Computed values

cubic diamond (C), substitutional erbium dopant by DFT-r2SCAN → unpaired electrons outside 4f shells (charge +2) 1, unpaired electrons outside 4f shells (charge +1) 0.0, unpaired electrons outside 4f shells (charge 0) 1, unpaired electrons outside 4f shells (charge -1) 0.0
cubic dysprosium oxide, Zr(Dy), at the 8a Wyckoff position with 6 O nearest neighbours, average distance 2.28 Å by DFT-r2SCAN → unpaired electrons outside 4f shells (charge +1) 0.0, unpaired electrons outside 4f shells (charge 0) 1